First-principles data

| compound | space group | theory | reflectance (450 nm) [%] | reflectance (550 nm) [%] | reflectance (633 nm) [%] | reflectance (650 nm) [%] |
|---|---|---|---|---|---|---|
| TiAl3-type NbGa3 | - | DFT-r2SCAN | 56 | 51 | 53 | 53 |
| La6SnSe5 | C2/m | r2SCAN+rVV10 | 26 | 27 | 32 | 32 |